Calculations on monoclinic In2AlTi6N3 in C2/m with SG4 yield a mean atomic volume of 13.7 Å³ per atom.